Compound & Case & Method & Remark & Lower limit of log_10[R$_{uptake}$(Cu(111))/R$_{uptake}$(Si$_3$N$_4$)] at 250 °C & Lower limit of log_10[R$_{uptake}$(Cu(111))/R$_{uptake}$(Si$_3$N$_4$)] at 350 °C & Maximum log10 ratio of uptake rates, Cu(111) over Si$_3$N$_4$, at 250 °C (upper bound) & Maximum log10 ratio of uptake rates, Cu(111) over Si$_3$N$_4$, at 350 °C (upper bound) \\
\hline
Cu(111) (bare) against a-Si$_3$N$_4$ terminated by NH$_2$ at 4.3 per nm² and NH at 4.3 per nm² & initial uptake of tetrakis(tert-butoxo)hafnium after the inhibitor aniline (100 Pa; a layer with a one-molecule gap in each cell wherever it stays), at 10 Pa precursor & transition-state theory on optB88-vdW//r2SCAN+rVV10 (no better than guessing on published processes) & r2SCAN+rVV10 missed its lab check on sticking probabilities; first steps on ideal surfaces, not a film's selectivity; one patch of a glass that a learned potential made; the limits are for a further step that takes 1 s or no time; the slab has a lower form; this approach missed its lab check on selectivity; uptake on Cu(111) is rough & -3.7 & -4.7 & -0.7 & -0.3 \\